First-principles data

harmonic transition-state theory on RPBE//rev-vdW-DF2 gives SiH2Cl2* → SiHCl2* + H* on Ni/Si-terminated NiSi(111) with 1.3 iPr-amd per nm² (1.54 nm² cell, iPr-amd: N,N'-diisopropylacetamidinate) (remark: the saddle is mainly another motion than the bond's breaking) a log₁₀(k_−1/s⁻¹), reverse step, per site with θ = 1 for each reacting adsorbate, T = 300 °C of 2.7 and a log10 of the unblocked reaction probability per gas-surface encounter at 300 °C (no blocking by the layer) of -11.8.

harmonic transition-state theory on rev-vdW-DF2 predicts that the reaction SiH2I2* → SiHI2* + H* on Co/Si-terminated CoSi(100) precovered with 3.4 CH2CHCH2 per nm² (1.17 nm² cell) (remark: this method missed its lab check on clean surfaces' barriers; the layer rearranges into a higher form than its reference, and a lower one may exist) has a log₁₀(k_−1/s⁻¹), reverse step, per site with θ = 1 for each reacting adsorbate, T = 300 °C of 11.6 and a log10 of the unblocked reaction probability per gas-surface encounter at 300 °C (no blocking by the layer) of 0.0.

harmonic transition-state theory on optB88-vdW//rev-vdW-DF2 gives H2* → 2 H* on Me-amd-precovered Ru(10-15) (2.4 Me-amd nm⁻²) (1.69 nm² cell, Me-amd: N,N'-dimethylacetamidinate) (remark: the same calculation in rev-vdW-DF2 missed its lab check on clean surfaces' barriers) a log₁₀(k_−1/s⁻¹), reverse step, per site with θ = 1 for each reacting adsorbate, T = 300 °C of 4.1.

harmonic transition-state theory on rev-vdW-DF2 predicts that the elementary step H2O2* → OOH* + H* on CH2CHCH2-covered Ir(111) with 2.9 preadsorbed CH2CHCH2 per nm² (1.03 nm² surface supercell) (remark: this method missed its lab check on clean surfaces' barriers; an adsorbed state may be short-lived) has a log₁₀(k_−1/s⁻¹), reverse step, per site with θ = 1 for each reacting adsorbate, T = 300 °C of 7.4.

harmonic transition-state theory on rev-vdW-DF2 predicts that CH3CH2I* dissociation to CH2CH2I* + H* on I/Mo(110) with 5.3 I atoms/nm² (1.12 nm² surface supercell) (remark: this method missed its lab check on clean surfaces' barriers; the layer rearranges into a higher form than its reference, and a lower one may exist; the barrier may be too high, as the path starts above the reactants' lowest state; the saddle is mainly another motion than the bond's breaking; further bonds break past the saddle) has a log₁₀(k_−1/s⁻¹), reverse step, per site with θ = 1 for each reacting adsorbate, T = 300 °C of 12.3.

harmonic transition-state theory on optB88-vdW//rev-vdW-DF2 gives the reaction H2* → 2 H* on Rh(211) precovered with 2.2 (EtCp) per nm² (1.78 nm² cell) (remark: the same calculation in rev-vdW-DF2 missed its lab check on clean surfaces' barriers; the layer rearranges into a higher form than its reference, and a lower one may exist; the search may have missed a lower arrangement of the layer) a log₁₀(k_−1/s⁻¹), reverse step, per site with θ = 1 for each reacting adsorbate, T = 300 °C of 6.3 and a log10 of the unblocked reaction probability per gas-surface encounter at 300 °C (no blocking by the layer) of -1.2.